We ran r²SCAN+rVV10 on AgInAlSe₄ [I4̄, tetragonal] and found that its N(E_F) is 0.89 per eV per atom.
When Y₃AlTiS₇ [P6₃, hexagonal] is calculated with r²SCAN, the B_0 is 65 GPa.
When K₃Bi₃PuS₈ [R3̄m, rhombohedral] is calculated with r²SCAN+rVV10, the magnetization M is 0.00 μB/atom.
When Ba₂AgBi [Fm3̄m, cubic] is calculated with r²SCAN+rVV10, the theoretical bandgap is 0.27 eV.
When CsMgAcF6 [Imma] is calculated with HSE06, the theoretical lowest direct bandgap is 8.30 eV, the theoretical band gap with SOC is 8.22 eV and the theoretical smallest direct gap including spin–orbit coupling (SOC) is 8.22 eV.
When Sr2SeF2 [I4/mmm] is calculated with HSE06, the theoretical lowest direct bandgap is 4.23 eV and the theoretical band gap with SOC is 4.07 eV.
We ran r²SCAN+U on SrMg₃₀MnO₃₂ [P4/mmm, tetragonal] and found that its magnitude of e²qQ/h at the Mn site is 10.8 MHz and its highest Mn NQR frequency is 3.24 MHz.
We ran HSE06 on Na₂Ca₃Ta₂O₉ [R32, rhombohedral] and found that its theoretical bandgap is 5.24 eV.